Calculated properties

## H/W(110) at a coverage of 7.1 atoms/nm², recoil ejection of W from the surface, out-of-plane outward kick to W, recoil energy 11.34 eV, surface bonds 10 W-W and 3 W-H, 1.07 Å below the highest atom, 0.85 nm² cell, T 0 K, one MD run
r2SCAN molecular dynamics results
restoring force F acting on the recoiling W atom at 166.67 fs: 1.06 eV/Å
restoring force F acting on the recoiling W atom at 216.58 fs: 0.46 eV/Å
restoring force F acting on the recoiling W atom at 272.83 fs: 0.21 eV/Å